First-principles data

Compound	Case	Functional	Remark	Initial-state In 1s binding-energy shift (relative to its element's mean in the defect-free film) [eV]	Initial-state In 1s binding-energy shift (relative to the same atom without the defect) [eV]
low-density amorphous InGaZnO4 (5.53 g/cm³)	In atom (bonded to 5 O; 3.48 Å from the defect) at interstitial H (charge +1; as a hydroxyl; nearest metals In at 2.5 Å, Zn at 2.6 Å, In at 2.6 Å, Zn at 2.7 Å and Ga at 2.9 Å)	r2SCAN	not checked against measurements; a learned potential made the glass; includes a lasting rearrangement of the glass; without the cell's charged background, about 0.2 eV higher per unit of positive charge; with the core hole its sign may differ	-0.28	-0.18